Calculated properties

According to VASP (PBEsol), ZnTe–CdTe alloy (35% CdTe) doped with P to 10^20.2 cm⁻³ and grown at 1000 °C at anion share 0.25 has a log10 of the holes per cm³ of 20.20, a log10 of the compensating charge per cm³ of 16.85, a log10 of the solubility per cm³ of 20.12 and a supersaturation of 0.0450 eV.